Calculated properties

crystal & case & functional & remark & total electron-impact ionization cross section at 12 eV [Å²] & total electron-impact ionization cross section at 15 eV [Å²] & total electron-impact ionization cross section at 20 eV [Å²] & total electron-impact ionization cross section at 30 eV [Å²] & total electron-impact ionization cross section at 50 eV [Å²] & total electron-impact ionization cross section at 70 eV [Å²] \\
\hline
gaseous GeHMe2Cl & name: chlorodimethylgermane & binary-encounter-Bethe (BEB) theory on G0W0 levels//ωB97X-D3(BJ) & not checked against measurements & 0.273 & 1.84 & 5.27 & 9.89 & 13.3 & 13.7 \\
gaseous Hf(OH)4 & name: tetrahydroxohafnium & binary-encounter-Bethe (BEB) theory on G0W0 levels//ωB97X-D3(BJ) & not checked against measurements & 0.153 & 1.60 & 4.18 & 7.88 & 11.4 & 12.6 \\
gaseous Zn(OSiMe3)2 & name: bis(trimethylsiloxo)zinc & binary-encounter-Bethe (BEB) theory on G0W0 levels//ωB97X-D3(BJ) & not checked against measurements & 0.714 & 3.57 & 10.7 & 20.8 & 29.2 & 31.1 \\
gaseous LaCl2(NCO) & name: dichloro(isocyanato)lanthanum & binary-encounter-Bethe (BEB) theory on G0W0 levels//ωB97X-D3(BJ) & not checked against measurements & 0.361 & 2.73 & 6.61 & 11.7 & 16.0 & 16.9 \\
gaseous RuClBr & name: bromochlororuthenium & binary-encounter-Bethe (BEB) theory on G0W0 levels//ωB97X-D3(BJ) & not checked against measurements & 0.598 & 2.81 & 6.12 & 10.1 & 12.9 & 13.3 \\
gaseous GaMe2F & name: fluorodimethylgallium & binary-encounter-Bethe (BEB) theory on G0W0 levels//ωB97X-D3(BJ) & not checked against measurements & 0.145 & 0.806 & 3.08 & 6.38 & 9.37 & 10.2 \\
gaseous OsO2F & name: fluorodioxoosmium & binary-encounter-Bethe (BEB) theory on G0W0 levels//ωB97X-D3(BJ) & not checked against measurements & 0.159 & 0.672 & 2.31 & 5.01 & 7.64 & 8.56 \\
gaseous PtOCl & name: chlorooxoplatinum & binary-encounter-Bethe (BEB) theory on G0W0 levels//ωB97X-D3(BJ) & not checked against measurements; a ground state's spin is unsure; spin-contaminated & 0.229 & 1.40 & 3.78 & 7.02 & 9.78 & 10.5 \\